First-principles data

4H-silicon carbide, silicon-on-carbon antisite defect adjacent to oxygen in an interstitial position, 4H polytype, charge +1, spin 1/2, on the quasi-cubic site of C, about C1 symmetry, nucleus: Si with 1 O at 1.63 Å and 3 Si at 2.12 to 2.28 Å, part of the defect and with the most spin | hybrid DFT (HSE06) (remark: this charge is never the stable one) | net spin on the atom (in its Voronoi cell) 0.338 electrons | net s spin on the atom (in its PAW sphere) 0.010 electrons | net p spin on the atom (in its PAW sphere) 0.159 electrons | net d spin on the atom (in its PAW sphere) 0.011 electrons